Computed values

Al2S2Te [C2/m]
functional: SevenNet-l3i5+D3(BJ) (machine-learned potential)
bulk modulus: 30 GPa

InTlCl6 [C2]
functional: BEEF-vdW
bulk modulus: 14 GPa

Pt3La3Ge [P-1]
functional: GGA-PBEsol
remark: doubtful: it relaxed to a cell whose proportions differ from the given one's by over 8%
bulk modulus: 96 GPa

SnIn2Rh2 [P4/mbm]
functional: GGA-PBEsol
bulk modulus: 134 GPa